DFT results

orthorhombic InNi2Sb (space group Immm), under 6 GPa by PW91 → calculated band gap 0.0 eV